crystal; system; functional; remark; result
freestanding HfO₂ membrane with (100) faces and 6 cation layers, derived from the polar oIII polymorph (Pca2_1); polarization along c, NH substituted for O on both surfaces, 1 per surface per 25 Å² cell; r2SCAN on r2SCAN+rVV10 geometries; "not checked against measurements; the bare film is only metastable"; energy change from the bare film (per O replaced by NH, taking up NH3 and giving off H2O, negative if favorable) 1.056 eV
a free-standing (101) film of 8 cation layers cut from polar orthorhombic (Pca21) ZrO2; polar axis c, with 1 × (Cl⁻ added on the positive face and H⁺ added on the negative face) per 37 Å² cell; HSE06 on r2SCAN+rVV10 geometries; "not checked against measurements; the bare film is only metastable"; energy change from the bare film (per pair of charges put on the faces, taking up HCl, negative if favorable) -3.388 eV
freestanding Hf₀.₅Zr₀.₅O₂ membrane with (001) faces and 6 cation layers, derived from the polar oIII polymorph (Pca2_1); P along c, Hf and Zr in alternate planes, biaxial strain -3%, 1 OH⁻ on the positive polar surface and 1 H⁺ on the negative polar surface per 25 Å² cell; r2SCAN on r2SCAN+rVV10 geometries; "not checked against measurements; rough, as the bare film leaves this phase"; energy change from the bare film (per pair of charges put on the faces, taking up H2O, negative if favorable) -0.065 eV
a free-standing (0001) film of 6 cation layers cut from wurtzite (P63mc) AlN; 2×2 cell, with 3 × (Cl⁻ added on the positive face and H⁺ added on the negative face) per 33 Å² cell; LDA on r2SCAN+rVV10 geometries; "not checked against measurements; the bare film is only metastable"; energy change from the bare film (per pair of charges put on the faces, taking up HCl, negative if favorable) -5.176 eV